compound & space group & case & theory & lattice strain Δd/d_0 of the (0001) planes [%] \\
\hline
trigonal zirconium molybdate & P-3m1, no. 164 & (0001) plane strained biaxially by -1.5% & PBE+D3(BJ) & 4.266 \\
ilmenite TiFeO3 & R-3, no. 148 & (0001) plane strained biaxially by -2.4% & DFT (PBE) & 2.362 \\
rhombohedral FeIr & R-3m, no. 166 & (0001) plane strained biaxially by -1.5% & DFT (PBEsol) & 0.664 \\
hexagonal tungsten disilicide & - & (0001) plane strained biaxially by +0.8% & DFT (PBE) & -0.547 \\
alpha-AlF3 & R-3c & +3% biaxial strain in the (0001) plane & DFT (PBEsol) & -0.765 \\
rhombohedral YGa3O6 & R3, no. 146 & (0001) plane strained biaxially by -1% & DFT (PBE) & 0.809 \\
rhombohedral ordered Ge0.75Si0.25 & R3m, no. 160 & (0001) plane strained biaxially by -0.75% & DFT (PBEsol) & 0.295 \\
trigonal ordered Sn0.5Si0.125Ge0.375 & P3m1, no. 156 & (0001) plane strained biaxially by +1.5% & DFT (PBEsol) & -0.820 \\